DFT results

Q: What does PBEsol on HSE06 geometries give for the Ga–Ti complex (Ga$_{Al}$–Ti$_{Al}$) in AlN (charge 0, spin 1/2, about C1 symmetry, nucleus: Al with 4 N at 1.87 to 1.89 Å, 3.19 Å from the atom with the most spin)?
A: The ²⁷Al C$_{Q}$ is 1.74 MHz and the Voronoi spin population of the atom is 0.007 electrons.

Task: estimate the PBEsol on HSE06 geometries result for the C–La complex (C$_{Al}$–La$_{Al}$) in sapphire (Al$_{2}$O$_{3}$) (charge 0, spin 1/2, about C1 symmetry, nucleus: Al with 6 O at 1.76 to 2.05 Å, 2.44 Å from the atom with the most spin).
Answer: ²⁷Al C$_{Q}$ -7.98 MHz and Voronoi spin population of the atom 0.004 electrons